Formula & Space group & Functional & Hill-averaged shear modulus G$_H$ [GPa] & Hill Young's modulus E$_H$ [GPa] & c$_{11}$ [GPa] & c$_{12}$ [GPa] & c$_{13}$ [GPa] & c$_{33}$ [GPa] \\
\hline
tetragonal Al$_2$GeSe & I$\bar{4}$2d & SevenNet-0 (machine-learned potential) & 17.23 & 46.18 & 66.62 & 45.97 & 38.57 & 57.79 \\